Simulation summary

iridium (100) surface, bare before adsorption, with 10.2 × 10¹⁴ Br atoms/cm² adsorbed (1.18 nm^2 surface supercell) was studied in r2SCAN+rVV10 (remark: from a provisional projection), where its mean ICOHP for Br-Ir pairs where the added Br binds to 1 Ir equals -3.24 eV and its ICOBI-derived mean bond order of Br–Ir bonds formed by added Br having 1 Ir in the first coordination shell equals 0.52.